Simulation summary

anatase TiO2 co-doped with 2 Y and 1 Mo on Ti sites per 8 formula units, energetically preferred among sampled configurations, mechanically free, P1 structure, axes a ≤ b of the anatase parent cell by r2SCAN+rVV10 (remark: not checked against measurements; the anatase cell is partly reconstructed) -> lattice parameter a 3.720 Å, lattice constant b 3.829 Å, c-axis length 10.612 Å, formula unit volume Vfu 37.12 Å^3, largest absolute difference between a cell angle and 90° 10.3 degrees
rutile-type TiO2 with 1 Zr substituted for Ti per 8 formula units, (101) epilayer on IrO2 with no strain relaxation, P-1 structure, axes of the rutile prototype by LDA (remark: not checked against measurements; for one orientation of the dopants; its symmetry isn't settled) -> lattice parameter a 4.619 Å, lattice constant b 4.440 Å, c-axis length 2.973 Å, formula unit volume Vfu 30.47 Å^3, largest absolute difference between a cell angle and 90° 1.3 degrees